Computed values

crystal; system; theory; result
1T-Nb2CS2; -; optB88-vdW; N(E) within ~0.2 eV of EF 0.306 states/eV per atom
ε-Au3In; biaxially strained by +0.75% in the (001) plane; SOGGA; "N(E) within ~0.2 eV of EF 0.312 states/eV per atom; mean in-plane stress σ∥ (positive = tensile) 1.068 GPa"